[TASK] interstitial H near SiO2-covered polar faces of GaN, N-face (000-1) GaN against SiO2, interface 2, 4.8 Å into the GaN, neighbours 1 N (charge +1) or 3 Ga (charge -1) (remark: one site in one model; one charge is only metastable; the same calculation in HSE06 missed its lab check): transition level above valence band of GaN (+1/0) = 3.41 eV
[DFT-HSE06] V_N near the interfaces of Si3N4 on polar-terminated GaN, amorphous Si3N4 on GaN(0001) (Ga face), interface no. 1, 1.2 Å from the interface into the Si3N4 (remark: one site in one model; a metastable level; the glass itself may hold the carrier; this method missed its lab check): transition level above valence band of GaN (+2/+1) = 0.56 eV